Q: What does r2SCAN with HSE06 band edges give for Cd$_\text{i}$ in Cd$_2$BeO$_3$ in No. 36 (in the growth that favours it most) (remark: further charges may be stable)?
A: The formation energy with the Fermi level at midgap is 1.17 eV.

Task: estimate the r2SCAN with HSE06 band edges result for Mg$_\text{i}$ in HfO$_2$ in No. 29 (in the growth that favours it most) (remark: further charges may be stable).
Answer: formation energy with the Fermi level at midgap 1.38 eV

Task: estimate the r2SCAN with HSE06 band edges result for Y$_\text{Ba}$ in BaY$_4$Si$_5$O$_{17}$ in No. 11 (in the growth that favours it most).
Answer: formation energy with the Fermi level at midgap 0.23 eV

Task: estimate the r2SCAN with HSE06 band edges result for Mn$_\text{Ho}$ in PrHo$_3$S$_6$ in No. 11 (site 2e at 0.16 0.25 0.59, in the growth that favours it most).
Answer: formation energy with the Fermi level at midgap 0.57 eV

Task: estimate the r2SCAN with HSE06 band edges result for Al$_\text{Sn}$ in Ba$_4$Sn$_3$O$_{10}$ in No. 139 (site 2a at 0 0 0, in the growth that favours it most).
Answer: formation energy with the Fermi level at midgap 1.44 eV

Q: What does r2SCAN with HSE06 band edges give for Hf$_\text{La}$ in pyrochlore-type La$_2$Zr$_2$O$_7$ (in the growth that favours it most) (remark: further charges may be stable)?
A: The formation energy with the Fermi level at midgap is -0.46 eV.

Q: What does r2SCAN with HSE06 band edges give for Nb$_\text{Ti}$ in SrTiO$_3$ in No. 74 (in the growth that favours it most) (remark: further charges may be stable; By its imaginary polar vibration the perfect crystal would distort at 0 K, and these numbers are for the undistorted form)?
A: The formation energy with the Fermi level at midgap is -1.56 eV.

Task: estimate the r2SCAN with HSE06 band edges result for W on Sb's site in Li3Zn2SbO6 in C2/m (in the growth that favours it most).
Answer: formation energy with the Fermi level at midgap 0.67 eV

Task: estimate the r2SCAN with HSE06 band edges result for Ti$_\text{Zr}$ in ferroelectric orthorhombic ZrO$_2$ (in the growth that favours it most).
Answer: formation energy with the Fermi level at midgap 0.59 eV

Task: estimate the r2SCAN with HSE06 band edges result for Nb$_\text{Lu}$ in scheelite LuNbO$_4$ in No. 88 (in the growth that favours it most) (remark: further charges may be stable).
Answer: formation energy with the Fermi level at midgap -1.15 eV

Q: What does r2SCAN+rVV10 with HSE06 band edges give for Te$_\text{Sc}$ in ScVTe$_2$O$_8$ in No. 14 (in the growth that favours it most) (remark: further charges may be stable)?
A: The formation energy with the Fermi level at midgap is 0.51 eV.

Task: estimate the r2SCAN with HSE06 band edges result for Sb$_\text{Sn}$ in Ca$_6$SnO$_8$ in No. 225 (in the growth that favours it most).
Answer: formation energy with the Fermi level at midgap -1.03 eV